First-principles data

When Nb2TiMo in C2/m is calculated with LDA, the volume is 16.2 Å³ per atom.
When YScOSe2 in P4/nmm is calculated with MACE-MPA-0 (machine-learned potential), the volume is 20.9 Å³ per atom.